Relaxed structures from a DFT study of Zr at the coincidence interface of Rh(111) with O-terminated α-quartz SiO2(0001)

They can include metastable forms and reference structures, such as a clean host or a free molecule. Learned potentials proposed many of the starting structures, and made any amorphous part.

A slab (O48Rh91Si20Zr, net moment 3.8 μB), relaxed in r2SCAN with the first 25 atoms held:
160
Lattice="9.4058 2.3273 0 -6.7184 6.982 0 0 0 39.36" pbc="T T F"
Si 6.759 2.801 15.211
Si -1.368 5.138 15.159
Si 3.538 5.823 15.162
Si 2.086 1.313 15.308
O 3.373 4.377 15.846
O -1.417 3.805 16.044
O 6.399 4.162 15.973
O -1.533 6.417 16.189
O -4.511 6.906 16.183
O 1.36 2.375 16.344
O -0.164 8.589 16.314
O 3.611 6.901 16.414
Rh -2.983 6.443 17.659
Rh 3.714 4.147 17.835
Rh -0.254 1.803 17.93
Rh 5.121 1.808 17.916
Rh 1.062 4.144 17.946
Rh 6.403 4.155 17.924
Rh -0.327 6.392 17.92
Rh 5.032 6.444 17.935
Rh -5.687 6.505 17.917
Rh 1.053 8.769 17.938
Rh 2.431 1.874 18.037
Rh -1.655 4.065 17.965
Rh 2.333 6.461 17.959
O -1.01 1.525 6.527
O 3.76 2.567 6.522
O -4.144 4.895 6.541
O 0.379 6.109 6.5
O 3.197 3.74 7.468
O -4.7 6.044 7.518
O -0.065 7.27 7.525
O -1.519 2.646 7.563
Si 0.859 6.036 8.043
Si -0.593 1.415 8.087
Si 4.125 2.561 8.099
Si -3.801 4.83 8.121
O 2.369 6.277 8.491
O 0.896 1.686 8.586
O 5.583 2.909 8.637
O -2.352 5.138 8.699
O 3.455 1.51 9.123
O 8.155 2.642 9.066
O 0.23 5.002 9.106
O 4.898 6.105 9.117
Si 1.969 1.364 9.743
Si 6.69 2.545 9.749
Si 3.395 5.96 9.691
Si -1.219 4.814 9.793
O 3.217 4.478 10.316
O -4.935 6.851 10.319
O -0.27 8.048 10.334
O -1.294 3.297 10.352
O 3.125 7.01 10.892
O 1.785 2.401 10.975
O 6.607 3.58 10.987
O -1.404 5.822 11.045
Si -5.678 6.042 11.511
Si -2.097 2.58 11.569
Si 2.478 3.737 11.56
Si -0.883 7.244 11.6
O -3.243 3.577 12.082
O 1.358 4.685 12.221
O 2.532 9.228 12.166
O -2.122 8.008 12.302
O 3.555 3.381 12.708
O -4.618 5.713 12.672
O 0.303 7.036 12.678
O -1.087 2.246 12.792
Si -3.703 4.544 13.283
Si -0.313 0.957 13.398
Si 4.353 2.175 13.425
Si 1.047 5.783 13.368
O 5.796 2.666 13.923
O 1.147 1.295 13.987
O -2.454 5.268 13.988
O 2.383 6.271 14.119
O 4.921 5.984 14.359
O 0.096 5.159 14.494
O 8.267 2.674 14.642
O 3.553 1.64 14.727
Rh 5.074 3.373 20.043
Rh 7.77 3.383 20.047
Rh 1.029 5.692 20.042
Rh 1.055 1.027 20.119
Rh 3.757 1.042 20.056
Rh -3.014 3.374 20.057
Rh -0.312 3.374 20.117
Rh 2.403 3.378 20.125
Rh -4.314 5.702 20.07
Rh -1.672 5.696 20.06
Rh 3.726 5.689 20.124
Rh -0.296 8.01 20.129
Rh 2.403 8.038 20.059
Rh -1.641 2.572 22.276
Rh 1.045 2.581 22.292
Rh 3.737 2.572 22.266
Rh 6.426 2.576 22.286
Rh 9.104 2.572 22.259
Rh -2.988 4.916 22.25
Rh -0.307 4.902 22.289
Rh 2.39 4.91 22.287
Rh 5.079 4.901 22.264
Rh -4.329 7.228 22.267
Rh -1.629 7.231 22.292
Rh 1.042 7.226 22.276
Rh 3.732 7.229 22.296
Rh -0.302 1.799 24.471
Rh 2.393 1.795 24.476
Rh 5.078 1.795 24.481
Rh -1.653 4.131 24.471
Rh 1.039 4.134 24.474
Rh 3.737 4.123 24.465
Rh 6.419 4.128 24.468
Rh -5.673 6.452 24.475
Rh -2.986 6.453 24.469
Rh -0.302 6.457 24.484
Rh 2.391 6.462 24.477
Rh 5.077 6.456 24.472
Rh 1.044 8.784 24.484
Rh 1.057 1.038 26.648
Rh 3.741 1.027 26.677
Rh -2.985 3.35 26.668
Rh -0.303 3.338 26.678
Rh 2.381 3.364 26.66
Rh 5.06 3.364 26.652
Rh 7.763 3.351 26.687
Rh -4.332 5.683 26.686
Rh -1.632 5.677 26.686
Rh 1.042 5.671 26.654
Rh 3.73 5.693 26.684
Rh -0.289 8.016 26.707
Rh 2.391 8.019 26.684
Rh 1.059 2.578 28.842
Rh 2.39 4.906 28.833
Rh 5.073 4.904 28.841
Rh -1.642 2.572 28.871
Rh 3.736 2.574 28.85
Rh 6.433 2.575 28.902
Rh 9.098 2.577 28.894
Rh -2.982 4.915 28.863
Rh -0.291 4.909 28.858
Rh -4.318 7.24 28.854
Rh -1.627 7.241 28.863
Rh 1.048 7.249 28.898
Rh 3.721 7.247 28.871
Rh -0.291 1.837 31.021
Rh 2.336 1.806 31.016
Rh 5.027 1.879 31.049
Rh -1.654 4.102 31.029
Rh 3.742 4.118 31.007
Rh 1.069 4.151 31.006
Rh 6.425 4.19 31.022
Rh -5.65 6.434 31.027
Rh 2.427 6.427 31.017
Rh 5.062 6.483 31.024
Rh -2.993 6.436 31.05
Rh -0.271 6.396 31.053
Zr 1.022 8.784 31.274
Rh -1.581 7.293 32.949

A slab (O48Rh91Si20Zr), relaxed in r2SCAN with the first 25 atoms held:
160
Lattice="9.4058 2.3273 0 -6.7184 6.982 0 0 0 39.36" pbc="T T F"
Si 6.759 2.801 15.211
Si -1.368 5.138 15.159
Si 3.538 5.823 15.162
Si 2.086 1.313 15.308
O 3.373 4.377 15.846
O -1.417 3.805 16.044
O 6.399 4.162 15.973
O -1.533 6.417 16.189
O -4.511 6.906 16.183
O 1.36 2.375 16.344
O -0.164 8.589 16.314
O 3.611 6.901 16.414
Rh -2.983 6.443 17.659
Rh 3.714 4.147 17.835
Rh -0.254 1.803 17.93
Rh 5.121 1.808 17.916
Rh 1.062 4.144 17.946
Rh 6.403 4.155 17.924
Rh -0.327 6.392 17.92
Rh 5.032 6.444 17.935
Rh -5.687 6.505 17.917
Rh 1.053 8.769 17.938
Rh 2.431 1.874 18.037
Rh -1.655 4.065 17.965
Rh 2.333 6.461 17.959
O -1.007 1.522 6.525
O 3.76 2.568 6.522
O -4.147 4.896 6.541
O 0.38 6.108 6.5
O 3.198 3.739 7.469
O -4.701 6.045 7.52
O -0.065 7.27 7.524
O -1.518 2.645 7.56
Si 0.859 6.036 8.044
Si -0.591 1.414 8.086
Si 4.125 2.56 8.099
Si -3.801 4.829 8.12
O 2.368 6.277 8.491
O 0.896 1.687 8.587
O 5.584 2.908 8.636
O -2.351 5.136 8.696
O 3.456 1.51 9.123
O 8.156 2.642 9.066
O 0.23 5.002 9.107
O 4.898 6.104 9.117
Si 1.97 1.363 9.743
Si 6.691 2.545 9.748
Si 3.395 5.96 9.692
Si -1.219 4.814 9.792
O 3.217 4.478 10.316
O -4.935 6.85 10.319
O -0.269 8.047 10.334
O -1.295 3.298 10.352
O 3.126 7.01 10.893
O 1.786 2.401 10.976
O 6.607 3.58 10.986
O -1.406 5.822 11.043
Si -5.677 6.042 11.511
Si -2.098 2.58 11.568
Si 2.478 3.737 11.56
Si -0.884 7.244 11.599
O -3.243 3.576 12.082
O 1.358 4.685 12.22
O 2.532 9.228 12.166
O -2.123 8.009 12.3
O 3.555 3.382 12.709
O -4.617 5.714 12.672
O 0.301 7.035 12.678
O -1.087 2.246 12.791
Si -3.703 4.544 13.283
Si -0.313 0.957 13.398
Si 4.353 2.175 13.425
Si 1.046 5.783 13.368
O 5.796 2.666 13.923
O 1.147 1.296 13.987
O -2.452 5.268 13.986
O 2.384 6.27 14.119
O 4.922 5.984 14.36
O 0.097 5.159 14.496
O 8.267 2.674 14.642
O 3.553 1.639 14.726
Rh 5.075 3.373 20.045
Rh 7.771 3.384 20.048
Rh 1.03 5.69 20.043
Rh 1.056 1.028 20.12
Rh 3.758 1.041 20.054
Rh -3.015 3.374 20.058
Rh -0.313 3.373 20.117
Rh 2.404 3.379 20.122
Rh -4.315 5.702 20.071
Rh -1.673 5.696 20.059
Rh 3.727 5.69 20.124
Rh -0.295 8.008 20.127
Rh 2.404 8.038 20.058
Rh -1.638 2.572 22.278
Rh 1.046 2.578 22.291
Rh 3.737 2.573 22.259
Rh 6.426 2.576 22.284
Rh 9.106 2.571 22.26
Rh -2.987 4.916 22.252
Rh -0.308 4.899 22.29
Rh 2.387 4.91 22.284
Rh 5.078 4.901 22.267
Rh -4.327 7.229 22.268
Rh -1.629 7.231 22.294
Rh 1.043 7.225 22.275
Rh 3.733 7.228 22.298
Rh -0.297 1.801 24.483
Rh 2.398 1.797 24.476
Rh 5.077 1.8 24.477
Rh -1.649 4.131 24.472
Rh 1.047 4.13 24.479
Rh 3.736 4.122 24.465
Rh 6.418 4.132 24.47
Rh -5.672 6.452 24.476
Rh -2.986 6.453 24.47
Rh -0.298 6.453 24.482
Rh 2.392 6.457 24.476
Rh 5.077 6.454 24.474
Rh 1.043 8.784 24.474
Rh 1.042 1.034 26.668
Rh 3.733 1.026 26.674
Rh -2.984 3.344 26.664
Rh -0.298 3.348 26.68
Rh 2.379 3.365 26.669
Rh 5.073 3.353 26.675
Rh 7.77 3.354 26.672
Rh -4.328 5.678 26.682
Rh -1.635 5.678 26.68
Rh 1.047 5.688 26.678
Rh 3.735 5.681 26.69
Rh -0.293 8.013 26.691
Rh 2.402 8.016 26.67
Rh 3.723 2.57 28.842
Rh -2.971 4.901 28.841
Rh -0.305 4.905 28.849
Rh -4.324 7.24 28.845
Rh 1.047 7.247 28.846
Rh -1.643 2.583 28.873
Rh 1.053 2.578 28.873
Rh 6.426 2.576 28.851
Rh 9.107 2.578 28.868
Rh 2.387 4.91 28.859
Rh 5.08 4.899 28.861
Rh -1.642 7.234 28.862
Rh 3.74 7.236 28.865
Rh -0.296 1.802 31.016
Rh 2.382 1.797 31.031
Rh -1.634 4.13 31.034
Rh 1.054 4.119 31.02
Rh 3.72 4.136 31.016
Rh 6.428 4.144 31.022
Rh 5.076 6.441 31.016
Rh -5.687 6.457 31.019
Rh 2.403 6.466 31.016
Rh 1.045 8.795 31.034
Rh 5.072 1.896 31.073
Rh -3.063 6.408 31.073
Rh -0.214 6.414 31.075
Zr -1.64 7.233 32.844
